NaLuS2 (sodium lutetium sulfide) in R-3m was studied in r²SCAN, where its slope of wavenumber versus pressure for the highest mode at the Brillouin zone centre equals 4.78 cm⁻¹ per GPa, its Gruneisen parameter of the highest-frequency Gamma-point phonon equals 0.84, its dω/dP of the highest Raman-active mode equals 4.78 cm⁻¹ per GPa, its lowest mode Grüneisen parameter among Γ-point phonons above 50 cm⁻¹ equals 0.75, its B (hydrostatic compression) equals 51 GPa and its highest Γ-point phonon frequency without LO–TO splitting equals 290 1/cm.